Computed values

Formula  Space group  Case  Theory  Remark  Ionization potential [eV]  expt.
S1 Te1 W1  R3m  ultrathin sheet, number of layers: 2  BLYP  doubtful  5.45  -
MgS2  R-3m  (11-20) surface, 5.9 Å film  DFT-PBEsol  -  4.82  -
CdCl2-type NiCl2  -  ultrathin sheet, layer number N = 1  LDA+U  -  7.72  -
Al4 Ge1 O8  C2/m  (001) slab, 7.6 Å thick film  DFT-PBE  -  6.62  -
BiInSe3  R3m  sheet, 1 layer  HSE06@PBE  doubtful  6.17  -
ZnPS3  C2/m  sheet, 2 layers  PBEsol+D3(BJ)  -  6.01  -
As3 In5 P1 Sb1  R3m  (11-20) slab, 6.5 Å thick film  DFT-PBEsol  -  4.92  -
Ge1 O4 Si1  P21/c  (001) slab, 4.7 Å thick film  HSE06@PBE  -  8.70  -
Al2 Ga2 O8 Si1  C2/m  (001) slab, 14.9 Å thick film  DFT-PBEsol  -  6.68  -
In1 Sb1 Se1 Te2  R3m  ultrathin sheet, number of layers: 2  DFT (LDA)  doubtful  4.77  -
GaF3  R-3c  (10-10) surface, 7.2 Å film  DFT-PBE  -  9.56  -
Se1 Zn1  -  (110) slab, 11.9 Å thick film  DFT-PBEsol  -  5.67  ionisation energy = 6.82 eV ((110) face, photothreshold)
Bi1 Cu1 O1 Se1  P4/nmm  (100) slab, 4.0 Å thick film  DFT-PBEsol  -  4.00  -
Cd5 S3 Se2  R3m  (11-20) slab, 6.4 Å thick film  DFT-PBE  -  5.80  -
Ge1 O4 Ti1  Pmn21  (100) slab, 4.4 Å thick film  DFT-PBE  -  6.60  -
wurtzite CdO  P63mc  (10-10) surface, 12.6 Å film  DFT (r2SCAN)  -  5.67  -
Al2 Ga1 P3  Imm2  (100) slab, 5.8 Å thick film  WC  -  5.58  -
Bi3 S4 Sb3 Se3 Te2  -  ultrathin sheet  DFT (r2SCAN)  doubtful  5.70  -
lonsdaleite (C)  P63/mmc  (0001) surface, 18.7 Å film, hydrogen-capped  DFT-PBE  -  3.09  -
α-PbF2  -  (010) slab, 3.9 Å thick film  RPBE  -  6.66  -
HfSiO4  I41/amd  (110) surface, 11.6 Å film  DFT-PBEsol  -  7.92  -
Al1 As2 Ga1  P3m1  (11-20) slab, 8.0 Å thick film  DFT (r2SCAN)  -  5.62  -
Al2 As3 Ga3 P2  R3m  (11-20) slab, 4.0 Å thick film  SCAN  -  5.71  -
NiO2  -  sheet, under -1.5% of biaxial strain in its plane  DFT-PBEsol  -  8.20  -
Ga2 Se1 Te1  P-3m1  ultrathin sheet, number of layers: 3  PBE+D3(BJ)  doubtful  5.18  -
vacancy-ordered double perovskite Rb2SnBr6  Fm-3m  (111) slab, 18.4 Å thick film  HSE06@PBE  -  7.14  -
Al1 As2 Ga2 Sb1  I-4m2  (100) slab, 4.2 Å thick film  PBE+D3(BJ)  -  4.95  -
zinc-blende GaSb  F-43m  (110) surface, 17.1 Å film  DFT (LDA)  -  4.63  ionisation energy = 4.76 eV (single crystal, (110) face, photoelectric threshold)
Cr1 Na1 S2  P-3m1  (11-20) slab, 7.0 Å thick film  HSE03  -  5.11  -
Sb2 Se1 Te2  R3m  ultrathin sheet, layer number N = 1  DFT (LDA)  doubtful  5.57  -
InGa2PAs2  P3m1  (11-20) surface, 4.0 Å film  hybrid DFT (HSE06)  -  5.73  -
As1 In1  -  thin film exposing the (110) face, thickness ≈ 9 Å, Sb substituted for the outermost As  PBE+D3(BJ)  -  4.43  -